Relaxed structures from a DFT study of a free-standing 0.84 nm thick (100) film of ScAl (Pm-3m); 5 atomic layers, both faces Al-terminated

They can include metastable forms, forms that only their symmetry keeps from distorting, and reference structures, such as a clean host or a free molecule. Many lattices were held, and may come from another functional.

A film (3 Al and 2 Sc atoms), relaxed in PBEsol:
5
Lattice="3.3735 0 0 0 3.3735 0 0 0 21.7" pbc="T T F"
Al 0 0 7.631
Sc 1.687 1.687 9.148
Al 0 0 10.85
Sc 1.687 1.687 12.552
Al 0 0 14.069

A film (3 Al and 2 Sc atoms), relaxed in r2SCAN:
5
Lattice="3.3735 0 0 0 3.3735 0 0 0 21.7" pbc="T T F"
Al 0 0 7.592
Sc 1.687 1.687 9.126
Al 0 0 10.85
Sc 1.687 1.687 12.574
Al 0 0 14.108
